| crystal | space group | case | functional | remark | result |
|---|---|---|---|---|---|
| rock-salt lanthanum phosphide | - | +2.4% biaxial strain in the (001) plane, other dimensions held | PET-OMat-S (machine-learned potential) | - | energy relative to the unstrained structure 16.77 meV atom⁻¹; direction-averaged in-plane stress σ_ip (positive for tension) 3.828 GPa |
| NaAg4Br5 | C2/m | +1.6% biaxial strain in the (001) plane | WC | - | energy relative to the unstrained structure 1.163 meV atom⁻¹; direction-averaged in-plane stress σ_ip (positive for tension) 0.507 GPa |
| Ba3Si6N2O12 | P-3 | +2% uniaxial strain along [1-100] | PET-MAD-S 1.6 (machine-learned potential) | - | energy relative to the unstrained structure 2.171 meV atom⁻¹; tension-positive uniaxial stress 2.519 GPa |
| cubic perovskite calcium titanate | - | +1% biaxial strain in the (001) plane | r2SCAN | - | energy relative to the unstrained structure 2.886 meV atom⁻¹; direction-averaged in-plane stress σ_ip (positive for tension) 3.964 GPa |
| Hg2SSe | P3m1 | -3.6% biaxial strain in the (0001) plane, other dimensions held | PET-MAD-S 1.6 (machine-learned potential) | - | energy relative to the unstrained structure 26.75 meV atom⁻¹; direction-averaged in-plane stress σ_ip (positive for tension) -4.571 GPa |
| SnWO5 | Pm | +2.4% uniaxial strain along [001] | PBEsol | - | energy relative to the unstrained structure 1.444 meV atom⁻¹; tension-positive uniaxial stress 1.709 GPa |
| TiNb2N3 | P4/mmm | +2.25% shear strain between [110] and [001] | PET-OMAD-S (machine-learned potential) | - | energy relative to the unstrained structure 1.786 meV atom⁻¹; shear stress 2.403 GPa |
| NaNiSe2 | C2/c | -2% biaxial strain in the (001) plane | PET-OMat-S (machine-learned potential) | doubtful: it relaxed to a cell whose proportions differ from the given one's by over 8% | energy relative to the unstrained structure 3.292 meV atom⁻¹; direction-averaged in-plane stress σ_ip (positive for tension) -1.279 GPa |
| PdAuSn2 | P-3m1 | -0.75% uniaxial strain along [0001] | PET-OMat-S (machine-learned potential) | - | energy relative to the unstrained structure 0.273 meV atom⁻¹; tension-positive uniaxial stress -0.564 GPa |
| MgZnO2 | R-3m | -3% uniaxial strain along [0001] | rigid-ion Morse (force field) | - | energy relative to the unstrained structure 7.314 meV atom⁻¹; tension-positive uniaxial stress -8.242 GPa |
| Na2PO8Cl | P3 | -3% uniaxial strain along [0001] | PBEsol | - | energy relative to the unstrained structure 0.393 meV atom⁻¹; tension-positive uniaxial stress -0.173 GPa |
| InCuGa2O4 | P-6m2 | +2.25% shear strain between [0001] and [11-20] | PBEsol | - | energy relative to the unstrained structure 0.685 meV atom⁻¹; shear stress 0.836 GPa |
| monoclinic aluminum niobate | C2/m | -3% biaxial strain in the (001) plane | PBE | - | energy relative to the unstrained structure 26.05 meV atom⁻¹; direction-averaged in-plane stress σ_ip (positive for tension) -11.91 GPa |
| Ge3SiC | R3m | -3% uniaxial strain along [0001] | PET-OMat-S (machine-learned potential) | - | energy relative to the unstrained structure 9.599 meV atom⁻¹; tension-positive uniaxial stress -5.543 GPa |
| TiSiO4 (titanium orthosilicate) | P-6m2 | +3% uniaxial strain along [1-100] | PBE | - | energy relative to the unstrained structure 4.468 meV atom⁻¹; tension-positive uniaxial stress 2.349 GPa |
| ScInAl2N4 | I-4 | +2.4% uniaxial strain along [001], other dimensions held | PBEsol | - | energy relative to the unstrained structure 4.485 meV atom⁻¹; tension-positive uniaxial stress 4.814 GPa |
| Al6ScInN8 | R-3m | -1% biaxial strain in the (0001) plane | PET-OMAD-S+D3(BJ) (machine-learned potential) | - | energy relative to the unstrained structure 3.442 meV atom⁻¹; direction-averaged in-plane stress σ_ip (positive for tension) -6.264 GPa |
| Hf2ZrTiO8 | Pm | +3% biaxial strain in the (001) plane, other dimensions held | MACE-MPA-0 (machine-learned potential) | - | energy relative to the unstrained structure 18.38 meV atom⁻¹; direction-averaged in-plane stress σ_ip (positive for tension) 7.839 GPa |
| anhydrite (calcium sulfate) | Cmcm | -0.8% uniaxial strain along [100] | r2SCAN | - | energy relative to the unstrained structure 0.505 meV atom⁻¹; tension-positive uniaxial stress -1.133 GPa |
| Sc4InN5 | R-3m | +0.8% biaxial strain in the (0001) plane | MACE-MPA-0 (machine-learned potential) | - | energy relative to the unstrained structure 2.079 meV atom⁻¹; direction-averaged in-plane stress σ_ip (positive for tension) 3.505 GPa |
| Mo4Cr2CN5 | P3m1 | -3.6% biaxial strain in the (0001) plane, other dimensions held | SevenNet-0 (machine-learned potential) | - | energy relative to the unstrained structure 51.80 meV atom⁻¹; direction-averaged in-plane stress σ_ip (positive for tension) -27.02 GPa |
| Fe2Mo | P63/mmc | +3% biaxial strain in the (10-10) plane | EAM (force field) | - | energy relative to the unstrained structure 25.39 meV atom⁻¹; direction-averaged in-plane stress σ_ip (positive for tension) 10.17 GPa |
| TiS2 (titanium disulfide) | P-3m1 | +3% biaxial strain in the (0001) plane, other dimensions held | PBE+D3(BJ) | - | energy relative to the unstrained structure 15.01 meV atom⁻¹; direction-averaged in-plane stress σ_ip (positive for tension) 4.802 GPa |
| InAlPAs | P3m1 | -0.5% biaxial strain in the (0001) plane | GFN1-xTB (tight binding) | - | energy relative to the unstrained structure 0.489 meV atom⁻¹; direction-averaged in-plane stress σ_ip (positive for tension) -0.665 GPa |